Computed values

r2SCAN+U predicts that PdCrTiO6 (P42nm) has a bulk modulus K of 234 GPa. r²SCAN predicts that CuAl2-type In2Ag has a bulk modulus K of 61 GPa. r2SCAN+rVV10 predicts that Ba3P4 (Fdd2) has a bulk modulus K of 40 GPa. r2SCAN+rVV10 predicts that wadeite-type SnRb2Si3O9 has a bulk modulus K of 85 GPa. r²SCAN gives Sn4Pd8DyLi3 (P4/mmm) a bulk modulus K of 118 GPa. r2SCAN+rVV10 gives CdLi2Cl4 (Imma) a bulk modulus K of 33 GPa. r²SCAN predicts that barium aluminate (Pnma) has a bulk modulus K of 114 GPa. r²SCAN predicts that Cr13Mo3 (Amm2) has a bulk modulus K of 124 GPa. r²SCAN predicts that α-Ta3P has a bulk modulus K of 231 GPa. r²SCAN gives BiMo6Se8 (R-3) a bulk modulus K of 74 GPa. r²SCAN predicts that magnesium sulfite (R-3) has a bulk modulus K of 79 GPa. PBEsol gives FeB-type titanium monosilicide a bulk modulus K of 156 GPa.